Computed values

## V2Te3 (R-3c), neutral V vacancy, 30-atom cell
PBEsol+DMFT results
largest lasting moment of a d shell in the paramagnet: 2.324 μB
largest instantaneous moment of a d shell: 2.753 μB

## Sc4TiIr5 (P4/mmm), (110) surface, 8.7 Å film
hybrid DFT (HSE06) results
remark: doubtful: it includes the strain energy of another functional's geometry
surface energy: 2.16 J/m²